Computed values

DFT (r2SCAN) gives the copper aluminum silicide Cu5Al2Si (I4/mmm, #139) an imaginary part of the interband dielectric function at 3 eV of 13 and an imaginary part of the interband dielectric function at 5 eV of 7.6.
r2SCAN+rVV10 gives Ba4IrSe (C2/m) an imaginary part of the interband dielectric function at 3 eV of 5.1 and an imaginary part of the interband dielectric function at 5 eV of 3.8.
DFT (r2SCAN) gives the Ca-Zn-Al compound Ca4ZnAl3 (Pmm2, #25) an imaginary part of the interband dielectric function at 3 eV of 5.5 and an imaginary part of the interband dielectric function at 5 eV of 5.0.
DFT (r2SCAN) gives the V-Mn-Co compound VMn2Co5 (I4/mmm, #139) an imaginary part of the interband dielectric function at 0.5 eV of 67, an imaginary part of the interband dielectric function at 0.75 eV of 26, an imaginary part of the interband dielectric function at 1 eV of 27, an imaginary part of the interband dielectric function at 1.25 eV of 38, an imaginary part of the interband dielectric function at 1.5 eV of 42 and an imaginary part of the interband dielectric function at 2 eV of 35.
r2SCAN+rVV10 gives La4IrTe2Se (P2/m, #10) an imaginary part of the interband dielectric function at 0.5 eV of 34, an imaginary part of the interband dielectric function at 0.75 eV of 15, an imaginary part of the interband dielectric function at 1 eV of 7.0, an imaginary part of the interband dielectric function at 1.25 eV of 4.1, an imaginary part of the interband dielectric function at 1.5 eV of 4.9 and an imaginary part of the interband dielectric function at 2 eV of 3.7.
DFT (r2SCAN) gives the Zr-Nb-Bi compound Zr3NbBi (C2/m, #12) an imaginary part of the interband dielectric function at 3 eV of 18 and an imaginary part of the interband dielectric function at 5 eV of 11.
DFT (r2SCAN) predicts that Mo2NiPt (Pmmn) has an imaginary part of the interband dielectric function at 3 eV of 30 and an imaginary part of the interband dielectric function at 5 eV of 11.
DFT (r2SCAN) gives the scandium iridium gallium boride Sc2Ir5GaB2 (P4/mbm, #127) an imaginary part of the interband dielectric function at 0.5 eV of 24, an imaginary part of the interband dielectric function at 0.75 eV of 17, an imaginary part of the interband dielectric function at 1 eV of 16, an imaginary part of the interband dielectric function at 1.25 eV of 20, an imaginary part of the interband dielectric function at 1.5 eV of 19 and an imaginary part of the interband dielectric function at 2 eV of 19.
DFT (r2SCAN) gives the Sc-Rh-Zn compound Sc4RhZn3 (Pmmm, #47) an imaginary part of the interband dielectric function at 3 eV of 11 and an imaginary part of the interband dielectric function at 5 eV of 9.2.
DFT (r2SCAN) predicts that the Ta-Nb-Sn compound Ta4NbSn (C2/m, #12) has an imaginary part of the interband dielectric function at 3 eV of 19 and an imaginary part of the interband dielectric function at 5 eV of 14.
DFT (r2SCAN) gives the Ba-Mg-Au-In compound Ba2MgAu4In3 (P-4m2, #115) an imaginary part of the interband dielectric function at 0.5 eV of 48, an imaginary part of the interband dielectric function at 0.75 eV of 34, an imaginary part of the interband dielectric function at 1 eV of 31, an imaginary part of the interband dielectric function at 1.25 eV of 27, an imaginary part of the interband dielectric function at 1.5 eV of 24 and an imaginary part of the interband dielectric function at 2 eV of 17.
DFT (r2SCAN) gives CaAu5Ge2 (Immm) an imaginary part of the interband dielectric function at 3 eV of 10 and an imaginary part of the interband dielectric function at 5 eV of 6.0.
DFT (r2SCAN) gives the lutetium nickel hydride LuNiH4 (Cmcm, #63) an imaginary part of the interband dielectric function at 0.5 eV of 8.3, an imaginary part of the interband dielectric function at 0.75 eV of 13, an imaginary part of the interband dielectric function at 1 eV of 12, an imaginary part of the interband dielectric function at 1.25 eV of 10, an imaginary part of the interband dielectric function at 1.5 eV of 9.6 and an imaginary part of the interband dielectric function at 2 eV of 5.2.
DFT (r2SCAN) predicts that Ba2Pd4AlSn (P-3m1) has an imaginary part of the interband dielectric function at 0.5 eV of 40, an imaginary part of the interband dielectric function at 0.75 eV of 14, an imaginary part of the interband dielectric function at 1 eV of 11, an imaginary part of the interband dielectric function at 1.25 eV of 10, an imaginary part of the interband dielectric function at 1.5 eV of 7.6 and an imaginary part of the interband dielectric function at 2 eV of 7.1.
DFT (r2SCAN) predicts that Y2Cu3Ga5 (P-4m2) has an imaginary part of the interband dielectric function at 0.5 eV of 57, an imaginary part of the interband dielectric function at 0.75 eV of 35, an imaginary part of the interband dielectric function at 1 eV of 22, an imaginary part of the interband dielectric function at 1.25 eV of 16, an imaginary part of the interband dielectric function at 1.5 eV of 15 and an imaginary part of the interband dielectric function at 2 eV of 16.
DFT (r2SCAN) gives the barium magnesium indium germanide BaMgIn2Ge (Imm2, #44) an imaginary part of the interband dielectric function at 0.5 eV of 52, an imaginary part of the interband dielectric function at 0.75 eV of 28, an imaginary part of the interband dielectric function at 1 eV of 23, an imaginary part of the interband dielectric function at 1.25 eV of 23, an imaginary part of the interband dielectric function at 1.5 eV of 23 and an imaginary part of the interband dielectric function at 2 eV of 21.